Computed values

TaBaSe$_{3}$ (P6$_{3}$/mmc, hexagonal) by r²SCAN → cell volume per atom 26.7 Å³/atom
Pd4Te (P-421c) by GGA-PBEsol → cell volume per atom 16.7 Å³/atom